crystal; space group; case; functional; remark; result
InGaAlP₃; No. 4; neutral Ga monovacancy (VGa), 24-atom supercell; r2SCAN+D4; -; "theoretical largest spacing between adjacent energy levels near the Fermi level 1.553 eV; theoretical gap between the highest occupied and lowest unoccupied levels 0.000 eV"
Zr₄CN₃; No. 123; (110) facet, 11.5 Å thick; rVV10; doubtful: it includes the strain energy of another functional's geometry; surface energy per unit area 1.72 J m-2
Hf2NiSi3; Fmmm; neutral Ni vacancy, 36-atom cell; r2SCAN+rVV10; -; DOS near EF (about ±0.4 eV) 0.249 states/eV per atom
Ru3Rh2CoAl6; Immm; (001) surface, 6.3 Å film; HSE03; -; theoretical electronic band gap 0.00 eV
ScNbCo4; F-43m; Zn substituting for Co, 1 in 16; r²SCAN; -; substitutional energy -0.08 eV
NbVSb₄; No. 8; Hf-on-Nb substitution (Hf_Nb), site fraction 1/6; optB88-vdW; -; DOS near EF (about ±0.4 eV) 0.400 states/eV per atom
FrRuF6; R-3m; neutral F vacancy, 24-atom cell, from the pure elements; HSE06; -; formation energy E_f 3.29 eV
Pb₃SSeTe; No. 11; -; r2SCAN+rVV10; doubtful: it includes the strain energy of another functional's geometry; formation enthalpy -0.53 eV per atom
L12 TaRh₃; -; Li-on-Rh substitution (LiRh), site fraction 1/24; r2SCAN+SOC; -; DOS near EF (about ±0.4 eV) 0.592 states/eV per atom
TaNi₃; No. 194; neutral Ta monovacancy (VTa), 24-atom supercell; r2SCAN+rVV10; -; DOS near EF (about ±0.4 eV) 0.464 states/eV per atom
rutile-type ZrO₂; No. 136; neutral O monovacancy (VO), supercell of 24 atoms, under oxygen-rich conditions; PBEsol; -; formation energy E_f 6.91 eV
Ba₂SnTe₃; No. 164; -; r2SCAN+SOC; -; theoretical minimum direct band gap 1.503 eV
MgCr₆P₄; No. 187; -; LDA; -; "DOS near EF (about ±0.4 eV) 1.054 states/eV per atom; spin polarization ratio near the Fermi energy -1.26 %; largest local spin magnetic moment μ_spin 0.368 μB"
SrZnO2; R-3m; N substituting for O, 1 in 14; r²SCAN; -; cell spin magnetic moment 1 μB
WTaPt₂; No. 12; -; r²SCAN; -; "lattice constant a 5.531 Å; b 8.223 Å; unit-cell edge length c 2.769 Å; theoretical density 19.91 g/cm3; avg. NN distance rNN 2.766 Å; mean Ta–neighbor distance (12 nearest neighbors) 2.814 Å"
BeNa₂SnSe₄; No. 121; -; PBEsol; -; incompressibility 37 GPa